Mg-doped Σ13 (510)[001] symmetric tilt grain boundary in fcc Al, areal solute density 1/1.22 nm⁻²; r2SCAN (remark: not checked against measurements); free-surface segregation energy from a substitutional site in bulk Al (negative if bound) (solute left where the cleavage finds it) -0.31 eV